DFT results

crystal & space group & system & functional & remark & net magnetic moment of the simulation cell (spin only) [μ_B] & largest atomic spin magnetic moment [μ_B] \\
\hline
La3LuO6 & Pm & N substituting for O (site 1 of 6), 1 in 18 & PBEsol & doubtful: it relaxed to a cell whose proportions differ from the given one's by over 8% & 1 & 0.631 \\
CsCrP2S7 & C2 & Cl substituting for S (site 1 of 4), 1 in 28 & PBEsol & - & 11 & 2.659 \\